1. Cl substituting for Ti at the metastable form of the coincidence interface of C54 TiSi2(001) with N-terminated wurtzite AlN(000-1), substituting for Ti 0.9 Å from the interface plane, one solute atom per 0.79 nm², matched at 4:9 surface cells, rotated by 0.1°, AlN strained by 2.5% and 1.9%, with a the shortest axis and c the longest: r2SCAN (remark: not checked against measurements; an idealized interface, with no sites tried inside the AlN; the clean interface may be only metastable; the solute relaxes over 1 Å off that site) segregation energy from a substitutional site in bulk TiSi2 (negative if bound) -4.13 eV
2. amorphous InGaZnO4, O atom (bonded to 2 In and 1 Ga; 3.00 Å from the defect) at an O vacancy (charge 0; the missing O was bonded to 3 In and 1 Zn; nearest metals In at 1.7 Å, Zn at 1.7 Å, In at 2.3 Å, In at 2.6 Å and Ga at 3.6 Å): HSE06 on r2SCAN geometries (remark: such values missed their lab check; a learned potential made the glass) quadrupole coupling C_Q of ¹⁷O 5.90 MHz
3. gas-phase DEA reaction V(O)H₃ + e⁻ → V(O)H₂ + H⁻: CCSD(T)//ωB97X-D3(BJ) (remark: not checked against measurements; some of this molecule's thresholds have a large triples correction) thermochemical threshold energy at 0 K 1.55 eV
4. ZnSe, F substituting for Se, μi = μi(pure element) for every species: rev-vdW-DF2 with HSE06 band edges (remark: not checked against measurements) formation energy with Fermi level in mid gap -1.16 eV, most stable charge with Fermi level in mid gap 1 e
5. amorphous Al₂O₃ surface bearing 7.2 OH groups per nm², MoO2Cl2 adsorbed on a full inhibitor layer of tris(dimethylamino)(methyl)silane (bound by SiMe(NMe2)3 + H* → SiC5H15N2* + C2H7N; 1.8 per nm²), less one molecule per cell,, in-plane cell area 1.11 nm²: transition-state theory on r2SCAN+rVV10 (remark: not checked against measurements; one patch of a glass that a learned potential made; the slab has a lower form; with estimated vibrations) Arrhenius activation energy of molecular desorption (400 °C) 1.49 eV, log10 of the prefactor of molecular desorption in s⁻¹ (400 °C) 17.9, log10 of the rate constant of molecular desorption in s⁻¹ (250 °C) 3.5, log10 of the rate constant of molecular desorption in s⁻¹ (400 °C) 6.7, log10 of the rate constant of molecular desorption in s⁻¹ (550 °C) 8.7
6. transition state of the gas-phase reaction Zr(N(CH3)2)4 + cyclo[CH2SiH2CH2SiH2] → Zr(CH2SiH2CH2SiH2N(CH3)2)(N(CH3)2)3, singlet path; second reactant: a molecular model of a carbosilane ring of two Si; surface modeled: a low-k organosilicate: ωB97X-D3(BJ) (remark: another of the model's groups binds in the highest saddle, which may lie too low) magnitude of the imaginary frequency 148 cm-1, Zr-Si distance (additional bond between the two reactants) 2.85 Å, Zr-Si Mayer bond order (additional bond between the two reactants) 0.23, Zr-H distance (additional bond between the two reactants) 2.32 Å, Zr-H Mayer bond order (additional bond between the two reactants) 0.18, total Hirshfeld charge on the first reactant's atoms 0.11 e
7. wurtzite GaN with In on 33.3% of the cation sites, (0001) film at -1% biaxial strain, one quasi-random Ga32In16N48 cell: r2SCAN+rVV10 (remark: not checked against measurements) longitudinal sound speed along c at open circuit 7.33 km/s
8. Mo_S–V_S complex with the vacancy across the layer in free-standing monolayer 2H-MoS₂: r2SCAN+rVV10 most stable charge with Fermi level in mid gap 0.00 e
9. amorphous HfO₂ surface bearing 6.7 OH groups per nm², reaction O-[C4H12NSi]* + HfCp2Cl2 → O-Hf(C5H5)2Cl* + [C4H12NSi]Cl (HfCp2Cl2 = dichlorobis(cyclopentadienyl)hafnium) at a full inhibitor layer of bis(dimethylamino)dimethylsilane (bound by SiMe2(NMe2)2 + H* → SiC4H12N* + C2H7N; 1.7 per nm²), lateral cell area 1.19 nm², under 10 Pa of gas: transition-state theory on rev-vdW-DF2//r2SCAN+rVV10 (remark: not checked against measurements; from a constrained structure, not a true saddle; one patch of a glass that a learned potential made; with estimated vibrations) log10 of the rate constant of the reaction from the adsorbed state in s⁻¹ (250 °C) -22.1
10. surface step SiHI₃(ads) → SiI₃(ads) + H(ads) on CsCl-structured RuSi(110) with mixed Ru/Si termination: rev-vdW-DF2 (remark: this method missed its lab check; the path may rise further; it probably has a faster way to split; only an estimate, as no saddle converged) activation barrier from the adsorbed reactant 0.21 eV, energy of the transition state relative to the gas-phase reactant -0.93 eV
11. amorphous In-Ga-O with In:Ga = 1:1, O atom (bonded to 2 In and 1 Ga; to 3 In and 1 Ga without the defect; 1.78 Å from the defect) at interstitial H (charge +1; as a hydroxyl; nearest metals In at 2.7 Å, In at 2.7 Å, In at 2.7 Å, Ga at 3.0 Å and In at 3.3 Å): r2SCAN (remark: such values missed their lab check; a learned potential made the glass) quadrupole coupling C_Q of ¹⁷O 3.70 MHz, field-gradient asymmetry η 0.34
12. Co(0001) (clean surface), C atom (in CH3Al; bonded to 3 H and Al) of reacted AlMe2Cl (split into CH3Al (on Co), CH3 (on Co) and Cl (on Co)), surface coverage 1.19 nm⁻²: RPBE ΔSCF on r2SCAN+rVV10 geometries (remark: not checked against measurements; other products may be lower; the hole is probably overscreened in this small cell) core-level C 1s binding-energy shift (relative to C bonded to 3 H and Al in gaseous AlMe2Cl, after adding the adsorbate-free surface's work function) -1.40 eV
13. sinoite (Si₂N₂O), Cu substituting for Si, charge +1, spin 2, about C1 symmetry, nucleus: Cu with 1 O at 1.78 Å and 3 N at 1.85 to 1.97 Å, part of the defect and with the most spin: r2SCAN on HSE06 geometries net spin on the atom (in its Voronoi cell) 0.896 electrons
14. 2×1 reconstruction of the clean Si(001) surface, reaction PH3(g) → PH2* + H* (dissociative adsorption; PH2 goes to the Si atom and H to the C atom) at the two atoms of one dimer (bare Si and bare C), in-plane supercell area 2.36 nm²: r2SCAN+rVV10 zero-point correction to the transition-state energy (relative to the separated reactants) 0.00 eV, zero-point correction to the reaction energy (from the separated reactants to the product) 0.13 eV
15. W-doped SnO₂ (P42/mnm, 6.25% of Sn sites substituted, 1.7×10²¹ cm⁻³), periodically repeated neutral dopants, lattice constants fixed at the undoped r2SCAN values, no SOC: HSE06 on r2SCAN geometries (remark: this method missed its lab check; dopant states pin the Fermi level, so the carrier count is an estimate) optical effective mass along c (undoped host with as many electrons in rigid bands) 0.266 m_e, optical effective mass perpendicular to c (undoped host with as many electrons in rigid bands) 0.327 m_e
16. isolated neutral Ca–Ca diatomic system, lowest electronic state found, relative to the separated-atom limit: scalar-relativistic Hartree-Fock (remark: not checked against measurements) interaction energy (1.1 Å apart) 71.75 eV, interaction energy (1.2 Å apart) 51.94 eV, interaction energy (1.3 Å apart) 38.34 eV, interaction energy (1.4 Å apart) 28.62 eV, interaction energy (1.5 Å apart) 21.49 eV, interaction energy (1.6 Å apart) 16.35 eV